First-principles data

| Formula | Symmetry | System | Method | Result |
|---|---|---|---|---|
| In2AlNAs2 | Imm2 | +2.4% shear strain between [001] and [010] | SCAN | average DOS within approximately ±0.2 eV of the Fermi level 0.052 states/eV per atom |
| TiW2Si2C5 | R3m | - | vdW-DF2 | V/N 13 Å3/atom |
| WO3 | P1 | under biaxial strain of -0.75% in the (001) plane | PBE | ΔE vs. the undeformed cell 0.734 meV/atom; mean in-plane stress σ∥ (positive = tensile) -0.832 GPa |
| ScAl3N4 | Cm | at the lattice parameters of GaAl3N4 | SCAN | electron effective mass m* 1.10 m₀ |